1. pristine Pd(111), C atom (in C5H5Mg; bonded to H, 2 C and Mg; one of 5 alike) of reacted MgCp2 (split into C5H5Mg (on Pd) and C5H5 (on Pd)), adsorbed at an areal density of 0.95/nm²: r2SCAN ΔSCF on r2SCAN+rVV10 geometries (remark: not checked against measurements; other products may be lower) initial-state part of the C 1s shift (relative to C bonded to H, 2 C and Mg in gaseous MgCp2, after adding the adsorbate-free surface's work function) 0.92 eV
2. ordered AlSb0.5As0.5 in #115, point defect Sn(Sb), ordered phase of the alloy: r2SCAN+rVV10 (remark: this charge state isn't settled) Bader charge of the Sn atom (defect charge +1) -1.32 e
3. α-quartz SiO2 in P3221, F on O's site next to a vacancy of O, net spin 1 μB at charge 0 and 0 μB at charge -1, in a metastable form at charge 0: r2SCAN (remark: it has rearranged away from the named sites; one vibration describes it poorly; such barriers missed their lab check, and real ones can be far lower) classical capture barrier from the configuration-coordinate curves (electron capture at charge 0) 0.01 eV, Marcus capture barrier (electron capture at charge 0) 0.01 eV, Marcus capture barrier (hole capture at charge -1) 0.05 eV
4. Al3YN4 in #8, point defect Ba(Y), ordered alloy, under the most favorable growth conditions for the defect, Δμ_Ba = -0.48 eV and Δμ_Y = -2.89 eV relative to the elemental phases: r2SCAN with HSE06 band edges (remark: the host itself is unstable; the chemical potentials are unsure; not checked against measurements) formation energy with Fermi level at valence band top (charge +1) 2.65 eV, formation energy with Fermi level at valence band top (charge 0) 3.56 eV, formation energy with Fermi level at valence band top (charge -1) 5.12 eV, formation energy with Fermi level in mid gap 3.26 eV
5. amorphous ternary oxide containing indium and zinc in a mole ratio of 1 to 5, O atom (bonded to 1 In and 3 Zn at 1.99 to 2.12 Å), undefected host, quenched structure no. 6: r2SCAN (remark: such values missed their lab check; a learned potential made the glass) quadrupole coupling C_Q of ¹⁷O -3.05 MHz, field-gradient asymmetry η 0.77
6. dangling bond on an As atom back-bonded to one As, one Ga and one In, near the interface between Al2O3 and In0.5Ga0.5As(001) terminated by As, 1.4 Å into the In0.5Ga0.5As from interface 2, the lower As-terminated (001) face of In0.5Ga0.5As against Al2O3, total charge 0, reaction: As-H + H′2 → As-H′ + HH′: HSE06 (remark: one path at one site in one model; an end point may not be fully relaxed; the path dips below its start; not checked against measurements) energy of the initial state relative to the neutral passivated site alone and H2 in the gas 0.21 eV
7. a-Al2O3 on a-In3GaZn2O8, Al atom (bonded to 3 O at 1.81 to 1.84 Å and 1 Al at 2.77 Å; 1.5 Å from the defect's centre; 2.0 Å into the amorphous Al2O3 from the interface) at an O vacancy (charge 0; 2.1 Å into the amorphous Al2O3 from the interface) in a stack: PBEsol ΔSCF on HSE06 geometries (remark: atoms' shifts narrowly missed their lab check; one small model of the interface; the frozen core made Al's shifts 12% off in test molecules) core-level Al 2p binding-energy shift (relative to the same atom without the defect) -0.28 eV, initial-state part of the Al 2p shift (relative to the same atom without the defect) 0.43 eV, final-state (screening) part of the Al 2p shift (relative to the same atom without the defect) -0.71 eV
8. m-ZrO2, (Cl(O)–Sc(Zr)) defect complex, charge +1, spin 1/2, on the O site with 3 Zr at a mean 2.09 Å, about C1 symmetry, nucleus: Zr with 6 O at 2.03 to 2.28 Å and 1 Cl at 2.54 Å, 4.92 Å from the atom with the most spin: PBEsol on HSE06 geometries (remark: this charge is never the stable one) quadrupole coupling eQVzz/h of ⁹¹Zr -37.1 MHz, net spin on the atom (in its Voronoi cell) 0.016 electrons
9. bare Ge(001)-2×1 surface, reaction Sb(CH3)3(g) → Sb(CH3)2* + CH3* (dissociative adsorption; the two halves go to facing atoms of two dimer rows) at whichever two nearby dimer atoms give the lowest path (bare Ge and bare Ge), slab model with a 2.56 nm² lateral cell: RPBE//r2SCAN+rVV10 (remark: r2SCAN+rVV10 missed its lab check on barriers) activation barrier (from the adsorbed state) 1.31 eV, transition-state energy (relative to the separated reactants) 0.84 eV, reverse barrier 1.54 eV
10. α-Al2O3, point defect Ru(Al), charge +2, spin 3/2, about C3 symmetry, nucleus: Ru with 6 O at 1.89 to 1.96 Å, part of the defect and with the most spin: r2SCAN on HSE06 geometries (remark: transition-metal guests' couplings missed their lab check; the orbital term is left out, and may be large) isotropic ¹⁰¹Ru hyperfine coupling a 66.0 MHz, axial ¹⁰¹Ru hyperfine coupling b (A∥ = a + 2b) -0.24 MHz
11. ferroelectric orthorhombic HfO2, (F(O)–Sr(Hf)) defect complex, charge 0, spin 1/2, on the O site with 3 Hf at a mean 2.10 Å, about C1 symmetry, nucleus: O with 1 O at 2.07 Å, 2 Hf at 2.08 Å and 1 Sr at 2.33 Å, with the most spin: r2SCAN on HSE06 geometries (remark: this charge is never the stable one; the electron may be partly the host's own; in a test radical the isotropic part was over 25% off the all-electron value) isotropic ¹⁷O hyperfine coupling a -85.5 MHz, axial ¹⁷O hyperfine coupling b (A∥ = a + 2b) -91.1 MHz
12. 4H-SiC in #186, point defect Au(i), 4H polytype, charge 0, spin 1/2, about C1 symmetry, nucleus: C with 4 Si at 1.83 to 1.90 Å, 1.83 Å from the atom with the most spin: PBEsol on HSE06 geometries (remark: this charge is never the stable one) isotropic ¹³C hyperfine coupling a 29.6 MHz, axial ¹³C hyperfine coupling b (A∥ = a + 2b) 3.75 MHz, net spin on the atom (in its Voronoi cell) 0.044 electrons